SevenNet-l3i5 (machine-learned potential) predicts that the (110) surface of zinc-blende HgSe (space group F-43m) (8.9 Å film) has a surface energy of 0.12 J/m2.
PBEsol predicts that MgZn3O4 (space group P-43m, cubic) has a density of 5.008 g/cm³, a mean distance to the nearest neighbour of 1.969 Å, a lattice constant a of 4.552 Å, a mean distance from Zn to its 4 nearest neighbours of 1.973 Å and a mean distance from Mg to its 4 nearest neighbours of 1.966 Å.
PBEsol predicts that the MgS2(11-20) surface (space group R-3m, rhombohedral) (5.9 Å thick film) has a mean distance to the nearest neighbour of 2.229 Å, a distance between the film's outermost nuclei of 3.986 Å and a shortest distance between two atoms of 2.088 Å.
LDA gives the MgAl2Si2(11-20) surface (space group P-3m1, trigonal) (8.1 Å thick film) (remark: doubtful: it includes the strain energy of another functional's geometry) a surface energy of 1.04 J/m2.
HSE06@PBE gives the (100) surface of K5Cl3Br2 (space group C2/m) (6.6 Å film) a theoretical band gap of 4.44 eV.
PBEsol gives AgCrSTe (space group Cm, monoclinic) a volume of 21.3 Å³/atom.
vdW-DF-C09 predicts that the (010) surface of LaYO3 (space group P21/m) (5.6 Å film) has an electron affinity of 0.87 eV.
rev-vdW-DF2 gives the zinc-blende ZnSe(110) surface (space group F-43m, cubic) (13.9 Å thick film) a theoretical band gap of 1.61 eV. Experimentally, bulk ZnSe (zincblende, F-43m) has a band gap of 2.7 eV (298 K).
LAK gives a neutral lattice vacancy in body-centered cubic V (32-atom cell, μ_i = μ_i(pure element)) (remark: doubtful: it includes the strain energy of another functional's geometry) a formation energy of 2.27 eV. Experiment gives V (bcc, Im-3m) a vacancy formation energy of 2.1 eV.
PET-MAD-S 1.6 (machine-learned potential) gives the alpha-quartz SiO2(0001) surface (space group P3_221, trigonal) (14.7 Å thick film) a surface energy of 2.53 J/m2. In the lab, SiO2 (quartz, P3121) shows a mean surface energy of 0.78 J/m² (powder).
r2SCAN gives indium on the silicon site in 2H-SiC (1-in-18 replacement) (remark: doubtful: the moment doesn't fit the electron count, so bands are partly filled on this k-mesh) a net spin moment of the cell of 0.843 μB and a largest spin moment on one atom of 0.087 μB.
PBEsol gives the (100) surface of TaNb3N4 (space group Imm2) (4.4 Å film) a work function of 4.08 eV.
PET-MAD-S 1.6+D3(BJ) (machine-learned potential) predicts that a neutral F interstitial in WMoS4 (space group P-6m2) (24-atom cell, from the pure elements) has a formation energy of -0.76 eV.
PBE gives the IrNi2Cu(110) surface (space group Pmmm, orthorhombic) (8.4 Å thick film) (remark: doubtful: it includes the strain energy of another functional's geometry) a surface energy of 1.84 J/m2.
r2SCAN gives a neutral B interstitial in Be2YNbSi2 (space group P-3m1) (under +2% of biaxial strain in the (0001) plane (on the ordered crystal's own axes), 24-atom cell) a density of states within about 0.4 eV of the Fermi level of 0.247 states/eV per atom.
r2SCAN gives a neutral chlorine vacancy (12-fold site) in orthorhombic BaCl2 (space group Pnma, orthorhombic) (24-site supercell) a mean outward shift of the defect site's first shell of neighbours of -0.055 Å and a largest shift of a host atom of 0.120 Å.
PBEsol predicts that the bcc Fe(111) surface (space group Im-3m, cubic) (5.7 Å thick film) has a work function of 3.61 eV. Experiment gives it a work function of 4.81 eV (bcc, single crystal, (111) face, photoemission).
PBEsol gives InAlP2 (space group Pmc2_1, orthorhombic) a lattice constant a of 3.996 Å, a lattice constant b of 6.923 Å and a lattice constant c of 6.575 Å.
PBE predicts that the PdNiSi2(100) surface (space group Pmn2_1, orthorhombic) (5.1 Å thick film) has a density of states within about 0.2 eV of the Fermi level of 0.391 states/eV per atom.
PBE predicts that neutral interstitial oxygen in MgZnO2 (space group R3m, rhombohedral) (28-site supercell) has a largest shift of a host atom of 0.739 Å.
PBEsol predicts that the (010) surface of Zn2SiO4 (space group Pbam) (9.4 Å film) has a mean distance to the nearest neighbour of 1.832 Å, a distance between the film's outermost nuclei of 7.754 Å and a shortest distance between two atoms of 1.749 Å.
PET-OMAD-S+D3(BJ) (machine-learned potential) gives the Zn3SSeTe(11-20) surface (space group P3m1, trigonal) (4.1 Å thick film) a surface energy of 0.51 J/m2.
LDA predicts that the PtCu5(10-10) surface (space group P-3m1, trigonal) (9.0 Å thick film) has a theoretical band gap of 0.00 eV.
PET-OMat-S (machine-learned potential) predicts that Al2InGaSe4 (space group I222) (remark: doubtful: the cell and its end members may not have kept one structure) has an energy of mixing from In3GaSe4 and Al3GaSe4 in the I-42m structure of -67.95 meV/atom.
PBE gives fluorine on the oxygen site (site 2 of 4) in Lu2TaNbO8 (space group P2, monoclinic) (1-in-16 replacement) a substitution energy of 0.99 eV.
LDA gives SnSb2S2Te2 (space group R-3m, rhombohedral) (remark: doubtful: it includes the strain energy of another functional's geometry) a formation energy of -0.19 eV/atom.
PET-OMat-S (machine-learned potential) gives the IrPd2NiGe2(001) surface (space group P-4m2, tetragonal) (12.7 Å thick film) a surface energy of 1.08 J/m2.
PBE predicts that the (110) surface of B2 CoFe (space group Pm-3m) (16.1 Å film) has a mean distance to the nearest neighbour of 2.437 Å, a distance between the film's outermost nuclei of 14.14 Å and a shortest distance between two atoms of 2.361 Å.
r2SCAN+D4 predicts that the (10-10) surface of wurtzite HgTe (space group P63mc) (12.0 Å film) has an ionization energy of 5.01 eV. In the lab, HgTe (F-43m) shows an ionisation energy of 5.5 eV (photoelectric threshold).
HSE06@PBE gives the monoclinic HfO2(001) surface (space group P2_1/c, monoclinic) (10.3 Å thick film) an electron affinity of 2.76 eV. In the lab, HfO2 (phase not stated) shows an electron affinity of 2.7 eV.
PBE predicts that the InGa2As3(100) surface (space group Imm2, orthorhombic) (4.1 Å thick film) has an electron affinity of 3.66 eV.
LDA gives gallium on the zinc site in PdZnAl4 (space group R-3m, rhombohedral) (1-in-4 replacement) a density of states within about 0.4 eV of the Fermi level of 0.308 states/eV per atom.